{"formula": "Cs2BaCd2Se4", "sg": "C2/m", "case": "+3.6% uniaxial strain along [100]", "xc": "DD-RSH-CAM", "computed band gap [eV]": 3.10}
{"formula": "InSbSTe2", "sg": "C2/m", "xc": "r²SCAN+D3(BJ)", "volume [Å³ per atom]": 29.4}
{"formula": "Al4PAs2Sb", "sg": "P-42m", "case": "+1.2% uniaxial strain along [110]", "xc": "r²SCAN", "volume [Å³ per atom]": 23.9}
{"formula": "MnCo4Ga3", "sg": "R-3m", "case": "-2.4% biaxial strain in the (0001) plane", "xc": "DFT-LDA", "D(E) averaged from about 0.2 eV below to about 0.2 eV above EF [states/eV per atom]": 0.541, "degree of spin polarisation around EF [%]": 46.56, "maximum local spin moment [μB]": 2.796}
{"formula": "HgCdSe2", "sg": "R3m", "xc": "vdW-DF2", "volume [Å³ per atom]": 33.2}
{"formula": "Ti3N2", "sg": "R-3c", "case": "on the lattice of Zr3N2", "xc": "DFT-LDA", "D(E) averaged from about 0.2 eV below to about 0.2 eV above EF [states/eV per atom]": 0.641}
{"formula": "MgZnS2", "sg": "P3m1", "case": "at 2 GPa", "xc": "PET-OMat-S (machine-learned potential)", "volume [Å³ per atom]": 21.0}
{"formula": "tungstenite (tungsten disulphide)", "sg": "P63/mmc", "case": "-0.75% biaxial strain in the (0001) plane", "xc": "vdW-DF3-opt2", "E_strain [meV/atom]": 2.158, "avg. in-plane stress (+ = tension) [GPa]": -2.274}
{"formula": "Al3PBi2", "sg": "P3m1", "xc": "AM05", "volume [Å³ per atom]": 27.9}
{"formula": "CuSiPS", "sg": "R3m", "case": "on the lattice of CuSiAsS", "xc": "B3PW91", "computed band gap [eV]": 1.45}
{"formula": "LiNaNb2S6", "sg": "Pmm2", "xc": "vdW-DF3-opt2", "remark": "doubtful: the gap is so narrow that the bands may be inverted", "hole conductivity effective mass (directional harmonic mean) [m₀]": 1.252}
{"formula": "Sc2HfN3", "sg": "I4/mmm", "xc": "r²SCAN", "lowest Γ-point phonon frequency excluding acoustic modes (imaginary reported as negative) [cm⁻¹]": 180.3}